Calculated properties

YZn3 (Pnma, #62) by r²SCAN+rVV10, from the Fermi surface -> average plasma frequency ω_p 3.80 eV
PdTa2Se6 (C2/m, #12) by r²SCAN+rVV10, from the Fermi surface -> average plasma frequency ω_p 1.58 eV
Rb2Au3Zn3 (P3m1) by r²SCAN+rVV10, from the Fermi surface -> average plasma frequency ω_p 4.80 eV
Heusler Ir2MnAl (Fm-3m) by r²SCAN, from the Fermi surface -> average plasma frequency ω_p 4.56 eV
PdPtAs4 (P21/c, #14) by r²SCAN+rVV10, from the Fermi surface -> average plasma frequency ω_p 0.93 eV
LuPt2Te6 (P-3m1, #164) by r²SCAN, from the Fermi surface -> average plasma frequency ω_p 2.70 eV
NiSb2 (nickel diantimonide) (Pa-3, #205) by r²SCAN, from the Fermi surface -> average plasma frequency ω_p 2.69 eV
Pd3B (Pnma) by r²SCAN, from the Fermi surface -> average plasma frequency ω_p 4.42 eV